First-principles data

When Ca6NiSb2 [P-62m] is calculated with r2SCAN meta-GGA, the mean density of states in a window of roughly ±0.4 eV centred on E_F is 0.553 states/eV per atom.

We ran mBEEF on VTi2WO8 [Cmmm, #65] (remark: not the ground state) and found that its mean density of states in a window of roughly ±0.4 eV centred on E_F is 0.329 states/eV per atom, its spin polarization near E_F is 65.99 % and its largest local magnetic moment (spin contribution) is 2.190 Bohr magnetons.

When Zn5CuIr2 [I4/mmm, #139] is calculated with r2SCAN+SOC (remark: doubtful), the mean density of states in a window of roughly ±0.4 eV centred on E_F is 0.330 states/eV per atom.

When La6In2GaGe [F222] is calculated with HSE03, the mean density of states in a window of roughly ±0.4 eV centred on E_F is 0.697 states/eV per atom.